First-principles data

* Ba14Ag14Sb13P (P-6): HSEsol ρ 6.59 g cm⁻³, signed distance to the hull of all other phases (positive above) 5 meV/atom